{"formula": "TlIrNbLi", "sg": "F-43m", "xc": "DFT-r2SCAN", "c44 [GPa]": 78.13, "Poisson's ratio from the Hill-averaged bulk and shear moduli": 0.343, "longitudinal wave velocity of the polycrystalline aggregate [km/s]": 4.332, "shear sound speed (polycrystalline) [km/s]": 2.115, "Θ_D (elastic) [K]": 279.4}
{"formula": "HfPbRb2Se4", "sg": "P-1", "case": "P-1-ordered", "xc": "DFT-r2SCAN", "theoretical band gap E_g [eV]": 1.88}
{"formula": "FeMnGe", "sg": "Pmmn", "case": "under biaxial strain of +1.6% in the (001) plane", "xc": "DFT-PBEsol", "density of states N(E) averaged over approximately E_F ± 0.2 eV [states/eV per atom]": 0.595, "spin polarization near the Fermi level [%]": -43.67, "highest spin magnetic moment among all atomic sites [μ_B]": 2.775, "magnetocrystalline anisotropy per atom (positive favours an easy axis over an easy plane) [meV per atom]": -0.078, "K_MCA (> 0 for an easy axis) [MJ/m³]": -0.969, "local orbital moment on the most magnetic species [μ_B]": 0.027}
{"formula": "Mo3Au", "sg": "Pm-3n", "xc": "DFT-PBEsol", "volume [Å3/atom]": 15.6}